{"compound": "(101)-oriented alpha-cristobalite SiO₂ with a silanol number of 4.9 OH/nm2 (all single silanols)", "system": "reaction O-TaCl2(OH)2* + H2O → O-TaCl(OH)3* + HCl (co-reactant's ligand exchange; following O-H* + TaCl5 → O-TaCl4* + HCl and then O-TaCl4* + H2O → O-TaCl3(OH)* + HCl and then O-TaCl3(OH)* + H2O → O-TaCl2(OH)2* + HCl; the grafted Ta is bonded to one O and one OH of the surface), 1.63 nm² cell", "method": "transition-state theory on HSE06-D3(BJ)//r2SCAN+rVV10 with a ωB97M-V cluster correction", "remark": "r2SCAN+rVV10 missed its lab check on barriers; the products lie above the transition state; the saddle may be that of another motion", "log10(k_f/s⁻¹) at 300 °C starting from the adsorbed pre-reaction complex": 5.9, "log10(k_f/s⁻¹) at 400 °C starting from the adsorbed pre-reaction complex": 7.0}
{"compound": "β-phase Si₃N₄(0001) at coverages of 6.0 NH₂ nm⁻² and 6.0 NH nm⁻²", "system": "reaction Si-N-H* + BCl3 → Si-N-BCl2* + HCl (next cycle's ligand exchange; following N-H* + SiCl4 → N-SiCl3* + HCl and then N-SiCl3* + NH3 → N-SiCl2(NH2)* + HCl and then N-SiCl2(NH2)* + NH3 → N-SiCl(NH2)2* + HCl and then N-SiCl(NH2)2* + NH3 → N-Si(NH2)3* + HCl; the grafted Si is bonded to one NH of the surface), 1.50 nm² cell", "method": "transition-state theory on HSE06-D3(BJ)//r2SCAN+rVV10 with a CCSD(T) cluster correction", "remark": "r2SCAN+rVV10 missed its lab check on barriers", "log10(k_f/s⁻¹) at 100 °C starting from the adsorbed pre-reaction complex": -1.5, "log10(k_f/s⁻¹) at 200 °C starting from the adsorbed pre-reaction complex": 1.6, "log10(k_f/s⁻¹) at 300 °C starting from the adsorbed pre-reaction complex": 3.6, "log10(k_f/s⁻¹) at 400 °C starting from the adsorbed pre-reaction complex": 5.1}
{"compound": "Ge(100)-(2×1):H with one H per dimer atom", "system": "etch step (*Ge)2(*GeH)Ge(OH) + H2O(g) + NH3(g) → (*Ge)(*GeH)Ge(OH)2 + *GeH + NH3(g) (H2O breaking the Ge-Ge back bond, with NH3 as the proton's relay), 1.28 nm² cell", "method": "transition-state theory on r2SCAN+rVV10", "remark": "this method missed its lab check on barriers; a barrierless path may exist", "log₁₀[k(25 °C)/s⁻¹] for reaction from the adsorbed complex": -16.6, "log₁₀[k(250 °C)/s⁻¹] for reaction from the adsorbed complex": -4.8, "log₁₀[k(600 °C)/s⁻¹] for reaction from the adsorbed complex": 1.5}